{"formula": "CaLaPd2As2", "sg": "P-3m1", "case": "neutral Ca monovacancy, 24-atom supercell, referenced to the pure elements", "xc": "DFT (PBEsol)", "E_f [eV]": 4.2}
{"formula": "CdGa2SiAs4", "sg": "I-42m", "xc": "PBEsol0", "computed bandgap [eV]": 1.9}
{"formula": "Ba5AgZn4", "sg": "P4/mmm", "case": "(110) surface, 11.3 Å film", "xc": "HSEsol", "computed bandgap [eV]": 0.0}
{"formula": "Ca3InN3", "sg": "Cmcm", "case": "(001) surface plane, 5.0 Å thick layer", "xc": "HSE06 hybrid DFT", "computed minimum direct band gap [eV]": 1.313}
{"formula": "AuAg12Sn3", "sg": "Amm2", "xc": "HSE06 hybrid DFT", "electronic density of states near the Fermi level (within about 0.4 eV) [states/eV per atom]": 0.250}
{"formula": "Sc2Ti2Sn2N", "sg": "I4/mmm", "xc": "DFT (PBEsol)", "electronic density of states near the Fermi level (within about 0.2 eV) [states/eV per atom]": 0.741}
{"formula": "IrSn", "sg": "P-3m1", "case": "Li substituting for Ir, 1 in 18", "xc": "r2SCAN meta-GGA", "ΔE_sub [eV]": -0.3}
{"formula": "MgYAu2", "sg": "P63/mmc", "case": "Cd substituting for Mg, 1 in 8", "xc": "HSE06 hybrid DFT", "ΔE_sub [eV]": 0.4}